Calculated properties

- SiC in F-43m, In on Si's site at the intrinsic stacking fault on (111), charge -1, relative to its site in the bulk on the polar fault's lower-energy side: HSE06 on r²SCAN geometries (VASP) (remark: not checked against measurements; uncertain by about 0.01 eV from the potential step across the fault) site energy at 0.3 Å from the fault center toward the cation face (hexagonal stacking) 0.038 eV, site energy at 2.2 Å from the fault center toward the anion face (hexagonal stacking) -0.048 eV
- cubic gallium(III) arsenide in #216, Y substituting for Ga at an intrinsic stacking fault (ISF) on (111), charge 0, relative to its site in the bulk: PBEsol on rescaled r²SCAN geometries (VASP) (remark: not checked against measurements) site energy at 0.4 Å from the fault center toward the cation face (hexagonal stacking) -0.189 eV, site energy at 2.9 Å from the fault center toward the anion face (hexagonal stacking) -0.086 eV